DFT results

Formula  Symmetry  System  Method  Metastable charge-state transition level (+1/0) referenced to the VBM [eV]  Metastable charge-state transition level (+1/0) under the CBM [eV]
rhombohedral lanthanum aluminium oxide  R-3c  complex of a Si-on-Al substitution and H at an interstitial site  HSE06  2.99  2.47